Simulation summary

Calculations on Sc on Zr's site in monoclinic ZrO2 in P21/c (net spin 1 μB at charge 0 and 0 μB at charge -1) with r²SCAN (remark: the same atoms are lower as another defect; depends on the cell's size; the host itself traps this carrier about as well; this method missed its lab check) yield a transition level above valence band (0/-1) of 0.08 eV and a transition level below conduction band (0/-1) of 4.07 eV.

Calculations on acetylacetone (enol) adsorbed on Ge(110), with one H on each top Ge atom (molecularly adsorbed at 0.74 per nm²) with r²SCAN+rVV10 yield a deformation energy of the surface of 0.01 eV, a deformation energy of the adsorbate of 0.00 eV, an interaction energy of the deformed adsorbate and surface of -0.41 eV and a nonlocal dispersion term of the adsorption energy of -0.27 eV.

Calculations on the Ge-Ge bond oxidation by aqueous H2SO5 in wet etching of germanium (modeled as a GeH(OH)2-GeH3 cluster) (cluster + 3 explicit waters, 1 mol dm⁻³ etchant as a preassociated complex, competing non-lowest path, multistep oxidation) with ωB97M-V/C-PCM//B3LYP-D4 (remark: this method missed its lab check; probably too high, as this functional overestimates saddles with a long O-O bond; ωB97M-V's barriers for Ge and SiGe are far above those from measured etch rates) yield a Gibbs energy barrier at 25 °C (largest rise from the reactants or any minimum reached first) of 108.2 kJ/mol.

Calculations on Sr on Hf's site next to interstitial Cu in monoclinic HfO2 in P21/c (charge +2, spin 1/2, about C1 symmetry, nucleus: Cu with 4 O at 1.81 to 1.83 Å and 2 Hf at 2.58 to 2.59 Å, part of the defect, 3.7 Å from the atom with the most spin) with PBEsol on HSE06 geometries (remark: not checked against measurements) yield a quadrupole coupling eQVzz/h of ⁶³Cu of 39.3 MHz.

Calculations on a F–B defect pair (F_O–B_Si) in hafnon (hafnium silicate) (charge -1, spin 1/2, about Cs symmetry, nucleus: O with 1 Si at 1.65 Å and 2 Hf at 2.08 to 2.25 Å, 2.85 Å from the atom with the most spin, mean of 2 alike) with HSE06 (remark: this charge is never the stable one) yield a net p spin on the atom (in its PAW sphere) of 0.029 electrons.

Calculations on ZnO:Li,Al (4.17 and 4.17 cat%, respectively), layered hexagonal structure with the layers fixed flat (zero external stress, random alloy modelled by one Zn44Li2Al2O48 SQS) with r²SCAN (remark: not checked against measurements) yield a lattice constant a of 3.406 Å and a lattice constant c of 4.445 Å.

With HSE06, we obtain for substitutional N on an O site with added F near the amorphous SiO2/amorphous InGaZnO4 interface (a-InGaZnO4 side of interface 1, d = 1.3 Å) (remark: one site in one model; its depth differs with its charge; this method missed its lab check) an isotropic N-14 hyperfine coupling of the atom with the most spin (charge state +5) of 130.2 MHz.

With one-shot HSE06 on r²SCAN+rVV10 orbitals and geometries, we obtain for a Pca2_1 ZrO2 (001) slab in vacuum (6 cation layers) (polar axis [001], (1×2) surface cell of 53 Å² with 2 × (OH⁻ adsorbed on the P+ surface, H⁺ on the P− surface) and 2 Gd_Zr + 1 V_O, dopants at the slab center) (remark: not checked against measurements; the doped film is only metastable; includes a rearrangement of a face) a solution energy (taking up bixbyite Gd2O3 and giving off monoclinic ZrO2) of -0.150 eV per Gd.